{"compound": "V₃Nb/amorphous ZrO₂ gate stack", "method": "r²SCAN with HSE06 band edges", "remark": "a learned potential made the glass; doubtful", "hole barrier [eV]": 4.124}
{"compound": "Ir₃Ru/amorphous HfO₂ gate stack", "method": "r²SCAN with HSE06 band edges", "remark": "a learned potential made the glass; doubtful", "hole barrier [eV]": 3.232}
{"compound": "Ta₃Cd/amorphous HfO₂ gate stack", "method": "r²SCAN with HSE06 band edges", "remark": "a learned potential made the glass; doubtful", "hole barrier [eV]": 4.145}
{"compound": "crystalline ZrN on amorphous HfSiO4 with 2 O/nm² between them", "method": "r²SCAN with HSE06 band edges", "remark": "a learned potential made the glass; doubtful", "hole barrier [eV]": 4.298}
{"compound": "Ir₃Pb/amorphous Al₂O₃ gate stack", "method": "r²SCAN with HSE06 band edges", "remark": "a learned potential made the glass; doubtful", "hole barrier [eV]": 3.911}
{"compound": "Ba₃Ir/amorphous ZrO₂ gate stack", "method": "r²SCAN with HSE06 band edges", "remark": "a learned potential made the glass; doubtful", "hole barrier [eV]": 4.346}
{"compound": "InRu on amorphous HfSiO4", "method": "r²SCAN with HSE06 band edges", "remark": "a learned potential made the glass; doubtful", "hole barrier [eV]": 4.611}
{"compound": "crystalline Mo₃Nb/amorphous HfO₂ gate stack, with 4.5 O/nm² at the interface", "method": "r²SCAN with HSE06 band edges", "remark": "a learned potential made the glass; doubtful", "hole barrier [eV]": 3.763}
{"compound": "amorphous P0.6Ga0.4O2.1 on 4H-SiC", "method": "r²SCAN with hybrid band edges", "remark": "a learned potential made the glass", "hole barrier [eV]": 2.699}
{"compound": "crystalline RuTa/amorphous HfO₂ gate stack", "method": "r²SCAN with HSE06 band edges", "remark": "a learned potential made the glass; doubtful", "hole barrier [eV]": 3.915}
{"compound": "Co₃Ca/amorphous ZrO₂ gate stack", "method": "r²SCAN with HSE06 band edges", "remark": "a learned potential made the glass; doubtful", "hole barrier [eV]": 4.36}
{"compound": "crystalline AgRh/amorphous HfO₂ gate stack", "method": "r²SCAN with HSE06 band edges", "remark": "a learned potential made the glass; doubtful", "hole barrier [eV]": 3.113}